Computed values

Calculations on a surface Co atom (bonded to 9 Co, and to O of the adsorbate; 0.1 Å above the adsorbate-free surface's top heavy atom; one of 2 alike) beside intact adsorbed acetylacetone (enol) on bare Co(0001) (coverage 1.19 per nm²) with r²SCAN on r²SCAN+rVV10 geometries yield a Bader atomic charge q(Co) in the electronic ground state of 0.16 e, a net Bader charge of the core-ionized cobalt atom, core-hole charge included of 0.03 e, an on-site spin magnetic moment μs of Co (ground state, no core hole) of 1.90 μ_B and a Co local magnetic moment (spin part, with core hole) of 0.54 μ_B.

With r²SCAN on r²SCAN+rVV10 geometries, we obtain for a surface Co atom (bonded to 7 Si, and to Cl and Mo of the adsorbate; 0.4 Å below the adsorbate-free surface's top heavy atom) beside reacted MoCl5 (split into Cl3Mo (on Co and Si), Cl (on Co and Si) and Cl (on Si)) on adsorbate-free CoSi2(111) cut to expose an intact Si-Co-Si sandwich layer (adsorbate coverage of 0.91 per nm²) (remark: other products may be lower) a Bader atomic charge q(Co) in the electronic ground state of -0.61 e and a net Bader charge of the core-ionized cobalt atom, core-hole charge included of -0.41 e.